{"formula": "monoclinic Nb₂Ta₄N₃", "sg": "C2/m", "case": "Sb substituting for Ta (Sb_Ta), doped with 8.33% antimony", "xc": "DFT-r2SCAN", "density of states within about 0.4 eV of the Fermi level [states/eV per atom]": 0.378}
{"formula": "cubic SnTiBa₂O₆", "sg": "Fm3̄m", "xc": "revTPSS", "remark": "doubtful: it includes the strain energy of another functional's geometry", "formation energy [eV per atom]": -2.75}
{"formula": "Cd₂PCl", "case": "slab cut parallel to the (112̄0) plane, around 9 Å in thickness, indices relative to the ordered structure's axes, outermost P exchanged for As", "xc": "HSE06@PBE", "electron affinity [eV]": 4.04}
{"formula": "tetragonal ordered HgS₀.₅Se₀.₅", "sg": "P4̄m2", "case": "neutral antisite Se on the S sublattice (Se_S), 32-atom cell, chemical potentials of the pure elements", "xc": "PET-OMAD-S (machine-learned potential)", "formation energy [eV]": -0.03}
{"formula": "ordered Ga₀.₅Al₀.₅N", "case": "slab cut parallel to the (100) plane, thickness ≈ 10 Å, indexed as {11-20} in the underlying hexagonal cell, In substituted for the outermost Al", "xc": "DFT-PBEsol", "ionization potential [eV]": 5.44}
{"formula": "tetragonal SnNi₂Sc₂", "sg": "P4/mbm", "case": "neutral antisite Sn on the Ni sublattice (Sn_Ni), 30-atom host supercell", "xc": "DFT-r2SCAN", "density of states within about 0.4 eV of the Fermi level [states/eV per atom]": 0.557}
{"formula": "LiFeAs", "sg": "P4/nmm", "case": "Ga substituting for Li, 25% Ga", "xc": "DFT-PBEsol", "lattice constant a [Å]": 3.822, "lattice constant c [Å]": 5.752, "mean distance from the doped site to its 9 nearest neighbours [Å]": 2.658, "change in volume per atom [%]": -0.523}
{"formula": "orthorhombic Mg₃CdSTe₃", "sg": "Pmm2", "xc": "r2SCAN+D4", "bulk modulus [GPa]": 43}
{"formula": "ScAlO3", "sg": "R3c", "case": "neutral Al vacancy, 40-atom cell, from the pure elements", "xc": "DFT-r2SCAN", "remark": "doubtful: it includes the strain energy of another functional's geometry", "formation energy [eV]": 12.66}
{"formula": "beta-gallium monosulfide", "sg": "P6₃/mmc", "case": "two-dimensional (2D) nanosheet, 4 ML", "xc": "DFT (LDA)", "electron affinity [eV]": 4.07}
{"formula": "matlockite (PbFCl)", "sg": "P4/nmm", "case": "S substituting for Cl, 1 in 8", "xc": "DFT-PBEsol", "net spin moment of the cell [μB]": 1, "largest spin moment on one atom [μB]": 0.636}
{"formula": "monoclinic SnGeSi₂O₈", "sg": "C2", "xc": "DFT-PBEsol", "mean distance from Sn to its 4 nearest neighbours [Å]": 1.945, "mean distance from Ge to its 4 nearest neighbours [Å]": 1.742}
{"formula": "diaspore (HAlO₂)", "sg": "Pnma", "case": "(010) surface, 7.1 Å thick layer", "xc": "SevenNet-0 (machine-learned potential)", "surface energy [J/m²]": 1.58, "experiment": "HAlO2 (boehmite, Cmcm): mean surface energy = 0.5 J/m²"}
{"formula": "hexagonal AlRh₃", "sg": "P6₃/mmc", "case": "Ga substituting for Al (Ga_Al), site fraction 1/6", "xc": "rSCAN", "remark": "doubtful: it includes the strain energy of another functional's geometry", "substitution energy [eV]": 0.71}
{"formula": "AlInGa2Zn2O8", "sg": "Pm", "xc": "DFT (LDA)", "energy of mixing from InGaZnO4 and AlGaZnO4 in the R3m structure [meV/atom]": -6.678}
{"formula": "trigonal Fe₂AlCo₃", "sg": "P3̄m1", "xc": "DFT-PBEsol", "computed band gap [eV]": 0.00}
{"formula": "rhombohedral Al₃ScO₆", "sg": "R3", "case": "neutral vacant O site (Va_O) (site 1 of 2), 40-atom host supercell", "xc": "DFT-PBEsol", "mean outward shift of the defect site's first shell of neighbours [Å]": -0.013, "largest shift of a host atom [Å]": 0.061}
{"formula": "Pb4CdSnTe6", "sg": "P-3m1", "xc": "DFT-PBE", "computed widest gap near the Fermi level [eV]": 0.556, "computed gap between filled and empty levels [eV]": 0.556}
{"formula": "LiAg2", "sg": "P2/m", "case": "(001) surface, 6.9 Å film", "xc": "DFT-PBEsol", "mean distance to the nearest neighbour [Å]": 2.805, "distance between the film's outermost nuclei [Å]": 4.736, "shortest distance between two atoms [Å]": 2.804}
{"formula": "NiFe", "sg": "R-3m", "case": "(10-10) surface, 4.4 Å film", "xc": "DFT-PBE", "surface energy [J/m²]": 2.19}
{"formula": "In3AlN4", "sg": "Pm", "xc": "DFT-PBEsol", "density [g/cm³]": 6.292, "mean distance to the nearest neighbour [Å]": 2.021, "lattice constant a [Å]": 5.550, "lattice constant b [Å]": 3.414, "lattice constant c [Å]": 5.955, "β of the conventional cell [°]": 90.25}
{"formula": "cubic PbSn₃Se₄", "sg": "Pm3̄m", "xc": "DFT-PBE", "volume [Å³ per atom]": 28.3}
{"formula": "Hf5C2N3", "sg": "C2/m", "case": "O substituting for N (site 1 of 2), 1 in 9", "xc": "DFT-PBEsol", "density of states within about 0.4 eV of the Fermi level [states/eV per atom]": 0.230}
{"formula": "LuNbO4", "sg": "P21", "xc": "DFT-PBE", "shear modulus (Hill average) [GPa]": 76.43, "Young's modulus (Hill average) [GPa]": 197.3, "Poisson's ratio (Hill average)": 0.290, "longitudinal speed of sound in a polycrystal [km/s]": 5.811, "transverse speed of sound in a polycrystal [km/s]": 3.158}